Simulation summary

Formula, Space group, Method, Result
KSrCaNF2, P21/m, "the study of doping limits (r²SCAN, against HSE06's band edges)", n-type pinning energy below the CBM 0.97 eV; p-type Fermi level limit above Ev 0.88 eV; lower of the n-type and p-type doping limits 0.88 eV
Sb2S3 (diantimony trisulfide), R-3m, "the study of doping limits (r²SCAN+rVV10, against HSE06's band edges)", n-type pinning energy below the CBM 0.49 eV
Tb3InSe6, Pnnm, "the study of doping limits (r²SCAN, against HSE06's band edges)", n-type pinning energy below the CBM 0.06 eV
ordered Mg0.25Zn0.75Te, I-42m, "the study of doping limits (r²SCAN+rVV10, against HSE06's band edges)", n-type pinning energy below the CBM 0.45 eV; p-type Fermi level limit above Ev -0.25 eV
In3GaO6, Cm, "the study of doping limits (r²SCAN, against HSE06's band edges)", n-type pinning energy below the CBM -1.79 eV
ordered WTe1.75Se0.25, P63mc, "the study of doping limits (r²SCAN+rVV10, against HSE06's band edges)", n-type pinning energy below the CBM -0.67 eV
Al3O3N, R-3m, "the study of doping limits (r²SCAN, against HSE06's band edges)", n-type pinning energy below the CBM 1.34 eV; p-type Fermi level limit above Ev 2.91 eV
Sr4Cu2ScInO6Se2, P21/m, "the study of doping limits (r²SCAN, against HSE06's band edges)", n-type pinning energy below the CBM 1.78 eV
MgCd2O3, Cmc21, "the study of doping limits (r²SCAN, against HSE06's band edges)", n-type pinning energy below the CBM -1.91 eV; p-type Fermi level limit above Ev 0.50 eV; lower of the n-type and p-type doping limits -1.91 eV
chalcostibite copper antimony disulphide, -, "the study of doping limits (r²SCAN+rVV10, against HSE06's band edges)", n-type pinning energy below the CBM 0.63 eV; p-type Fermi level limit above Ev -0.25 eV
La2(CN2)3, C2/m, "the study of doping limits (r²SCAN, against HSE06's band edges)", n-type pinning energy below the CBM -0.10 eV; p-type Fermi level limit above Ev 1.72 eV; larger of the n-type and p-type doping limits 1.72 eV
MgGa2GeP4, Pc, "the study of doping limits (r²SCAN, against HSE06's band edges)", n-type pinning energy below the CBM 0.51 eV; p-type Fermi level limit above Ev 0.70 eV; lower of the n-type and p-type doping limits 0.51 eV
BiAl2Se4, P4/nnc, "the study of doping limits (r²SCAN+rVV10, against HSE06's band edges)", n-type pinning energy below the CBM 0.48 eV
Bi2GeO5, Cmc21, "the study of doping limits (r²SCAN, against HSE06's band edges)", n-type pinning energy below the CBM 0.67 eV
Hg3BeSe4, I-42m, "the study of doping limits (r²SCAN+rVV10, against HSE06's band edges)", n-type pinning energy below the CBM -0.34 eV; p-type Fermi level limit above Ev -0.15 eV
Rb2GaSb2, Pnma, "the study of doping limits (r²SCAN+rVV10, against HSE06's band edges)", n-type pinning energy below the CBM -0.26 eV; p-type Fermi level limit above Ev -0.44 eV
CsLa2SbTe2, P-3m1, "the study of doping limits (r²SCAN+rVV10, against HSE06's band edges)", n-type pinning energy below the CBM -0.58 eV
ordered Hf0.5Zr0.5I4, C2, "the study of doping limits (r²SCAN+rVV10, against HSE06's band edges)", n-type pinning energy below the CBM -0.59 eV
CdSnO3, R3c, "the study of doping limits (r²SCAN, against HSE06's band edges)", n-type pinning energy below the CBM -1.50 eV; p-type Fermi level limit above Ev 1.70 eV
Ca4MgS5, R-3m, "the study of doping limits (r²SCAN, against HSE06's band edges)", n-type pinning energy below the CBM -0.32 eV
Cd2TeS, P3m1, "the study of doping limits (r²SCAN+rVV10, against HSE06's band edges)", n-type pinning energy below the CBM -0.83 eV; p-type Fermi level limit above Ev -0.59 eV
AlN, Pm-3n, "the study of doping limits (r²SCAN, against HSE06's band edges)", n-type pinning energy below the CBM -1.67 eV
K8Mg7RuF24, Pm-3m, "the study of doping limits (r²SCAN+rVV10, against HSE06's band edges)", n-type pinning energy below the CBM 3.79 eV
TaO2Cl (tantalum dioxide chloride), Cmcm, "the study of doping limits (r²SCAN+rVV10, against HSE06's band edges)", n-type pinning energy below the CBM -0.28 eV
Ba6Cu4Sc3InO10S4, Amm2, "the study of doping limits (r²SCAN, against HSE06's band edges)", n-type pinning energy below the CBM 2.23 eV
Hf2ZrO6, P-31m, "the study of doping limits (r²SCAN, against HSE06's band edges)", n-type pinning energy below the CBM 0.11 eV
Ga9As8N, P1, "the study of doping limits (r²SCAN, against HSE06's band edges)", n-type pinning energy below the CBM -0.20 eV; p-type Fermi level limit above Ev -0.51 eV
Cu2Al2Te3S, C2, "the study of doping limits (r²SCAN+rVV10, against HSE06's band edges)", n-type pinning energy below the CBM 1.15 eV; p-type Fermi level limit above Ev -0.15 eV; lower of the n-type and p-type doping limits -0.15 eV
Li6ZnGeSi2Te2Se8, P21, "the study of doping limits (r²SCAN+rVV10, against HSE06's band edges)", n-type pinning energy below the CBM 1.25 eV; p-type Fermi level limit above Ev 1.06 eV; lower of the n-type and p-type doping limits 1.06 eV
MgP2, Pna21, "the study of doping limits (r²SCAN, against HSE06's band edges)", n-type pinning energy below the CBM -0.28 eV; p-type Fermi level limit above Ev -0.07 eV; lower of the n-type and p-type doping limits -0.28 eV
BiCu4AsI4, R3m, "the study of doping limits (r²SCAN+rVV10, against HSE06's band edges)", n-type pinning energy below the CBM 1.36 eV
MgGa2I8, C2/m, "the study of doping limits (r²SCAN+rVV10, against HSE06's band edges)", n-type pinning energy below the CBM 0.39 eV; p-type Fermi level limit above Ev 0.16 eV